Compound  Case  Functional  Remark  O 1s BE shift (initial state only) vs. mean O BE of the defect-free film [eV]  O 1s binding energy shift in the initial-state approximation, relative to the same atom without the defect [eV]
amorphous InGaZnO4 of low density (5.24 g/cm³)  O atom (bonded to 2 In and 1 Zn; 3.55 Å from the defect) at interstitial H (charge -1; as a hydroxyl; nearest metals Ga at 2.5 Å, Zn at 2.5 Å, In at 2.7 Å, Zn at 3.0 Å and In at 3.1 Å)  r2SCAN  not checked against measurements; a learned potential made the glass; it may ionize in a larger cell; metals trap two of the electrons, and in HSE06 such forms are almost never as stable as charge +1; includes a lasting rearrangement of the glass; without the cell's charged background, about 0.2 eV higher per unit of positive charge; with the core hole its sign may differ  0.08  -0.12